We ran r²SCAN+rVV10 on Li2MgSnSe4 [P212121] and found that its modulus of elasticity in shear is 11 GPa and its Young's modulus of elasticity is 30 GPa.
We ran DFT (r2SCAN) on monoclinic Bi3SnTa3WO16 [C2] and found that its formation energy from the elements is -2.33 eV per atom.
When Ti7Ta2Pd11 [P4mm] (no spin) is calculated with DFT (r2SCAN), the average volume per atom is 15.7 A^3/atom.
We ran r²SCAN+rVV10, for its lowest face on cubic FeZr4Ru3Te4 [P-43m] and found that its surface energy is 1.90 J/m² and its ionisation potential (IP) of the facet is 3.49 eV.
When trigonal Bi2Ge2S5 [P-3m1] is calculated with r²SCAN+D4, the ρ_calc is 5.65 g/cc and the decomposition energy ΔE_d (compound minus competing phases) is 90 meV/atom.
We ran DFT (r2SCAN) on monoclinic Cu27Pb2Sn24Bi4 [C2/m] and found that its net spin moment is 0.00 μB per atom.
When monoclinic CuCrP2S6 [P2_1/c] is calculated with hybrid DFT (HSE06), the calculated minimum direct energy gap is 2.32 eV.
We ran DFT (r2SCAN) on tetragonal Gd3Lu4ScH8O8 [P-4m2] and found that its average volume per atom is 11.7 A^3/atom.
We ran r²SCAN+U on orthorhombic V2O5 [Fdd2] and found that its ρ_calc is 2.37 g/cc and its decomposition energy ΔE_d (compound minus competing phases) is 54 meV/atom. Experiment gives V2O5 (orthorhombic, Pmmn) a density of 3.35 g/cm³.
When SrCuSbSeS2 [Pmn21] is calculated with r²SCAN+rVV10, the net spin moment is 0.00 μB per atom.
When cubic Hf3NbO [Pm-3m] is calculated with DFT (r2SCAN), the net spin moment is 0.00 μB per atom.
We ran DFT (r2SCAN) on the (211) face of tetragonal Rb2AgTaO4 [P4/mmm] and found that its specific surface energy is 0.62 J/m².
We ran DFT (r2SCAN) on the (001) face of monoclinic OsSi2P4 [Cm] (remark: may be polar) and found that its specific surface energy is 1.44 J/m².
When PaAl3 [Pm-3m] (compare: structure) is calculated with DFT (PBEsol), the volume V from the PBE functional revised for solids (PBEsol) is 19.45 A^3/atom and the energy of formation ΔE_f (GGA-PBEsol) is -0.219 eV per atom.
When a phosphorus dopant on a sulfur site (PS) in trigonal Mg9W12(OH)2S24Br16 [P3] is calculated with the study of a defect (r²SCAN+rVV10, against HSE06's band edges), the mid-gap defect formation energy in the most favourable chemical-potential limit is 2.10 eV.
We ran hybrid DFT (HSE06) on orthorhombic Ba(OH)I [Pnma] and found that its calculated band gap E_g is 5.27 eV.
When monoclinic Bi23MoSbAs7Te24 [Cm] is calculated with r²SCAN+rVV10, the average volume per atom is 33.7 A^3/atom.
We ran DFT (r2SCAN) on orthorhombic SnTa2O6 [Pnma] and found that its modulus of elasticity in shear is 51 GPa and its Young's modulus of elasticity is 121 GPa.
When monoclinic Ba24Th7PaSbS55 [Cm] is calculated with r²SCAN+rVV10, the average volume per atom is 28.2 A^3/atom.
When tetragonal Ba2CuTeO6 [I4/mmm] is calculated with r²SCAN+U, the formation energy from the elements is -2.09 eV per atom.
We ran DFT (r2SCAN) on trigonal Os5Cu2Zn2H [P-3m1] and found that its formation energy from the elements is 0.03 eV per atom.
We ran DFT (r2SCAN) on monoclinic KMgZrF7 [P2_1/c] and found that its net spin moment is 0.00 μB per atom.
We ran DFT (r2SCAN) on orthorhombic TaMoGeB2 [Pmmn] and found that its average volume per atom is 11.6 A^3/atom.
When hexagonal Ru16B16H [P-6m2] (no spin) is calculated with DFT (r2SCAN), the formation energy from the elements is -0.15 eV per atom.
When trigonal BaMgO2 [P3_121] is calculated with DFT (r2SCAN), the incompressibility is 86 GPa.
We ran r²SCAN+rVV10 on orthorhombic CuInTe2 [P2_12_12_1] and found that its incompressibility is 31 GPa. Experiment gives CuInTe2 (chalcopyrite, I-42d) a bulk modulus of 45.4 GPa.
When Gd3Si6N11 [P4bm] is calculated with r²SCAN+rVV10, the formation energy from the elements is -1.57 eV per atom.
We ran r²SCAN+D4 on trigonal GaGeH3CO3 [P-31c] and found that its net spin moment is 0.00 μB per atom.
We ran DFT (r2SCAN) on the (0001) face of A-La2O3 and found that its VBM depth below vacuum is 5.71 eV.
When LaMgSiO4F [C2/c] is calculated with r²SCAN+U, at the excited state's structure, the depth of the Ce³⁺ 5d level below the conduction band minimum is 1.20 eV.
When tetragonal GdPaZr6O16 [I-4m2] is calculated with DFT (r2SCAN), the ρ_calc is 6.96 g/cc, the decomposition energy ΔE_d (compound minus competing phases) is 49 meV/atom and the E_coh per atom is 7.48 eV per atom.
We ran DFT (r2SCAN) on tetragonal Ti2V5W2HgCd4 [P4/mmm] (no spin) and found that its formation energy from the elements is -0.01 eV per atom.